crystal & case & method & remark & isotropic ²⁷Al hyperfine coupling a [MHz] & axial ²⁷Al hyperfine coupling b (A∥ = a + 2b) [MHz] \\
\hline
wurtzite aluminum nitride & (N_i–B_Al) defect complex, charge +1, spin 1, about Cs symmetry, nucleus: Al with 4 N at 1.84 to 1.89 Å, 2.66 Å from the atom with the most spin, mean of 2 alike & HSE06 & the ground state is unsure; the isotropic part lacks core polarization & 24.9 & 4.35 \\